Computed values

| formula | case | functional | remark | ⁷¹Ga C_Q [MHz] |
|---|---|---|---|---|
| amorphous Ga-Zn mixed oxide with a molar Ga-to-Zn ratio of 2:1 | Ga atom (bonded to 4 O; 3.20 Å from the defect) at an O vacancy (charge 0; the missing O was bonded to 2 Ga and 1 Zn; nearest metals Ga at 1.5 Å, Ga at 1.6 Å, Zn at 2.4 Å, Zn at 3.1 Å and Ga at 3.2 Å) | LAK on r2SCAN geometries | such values missed their lab check; a learned potential made the glass | 18.9 |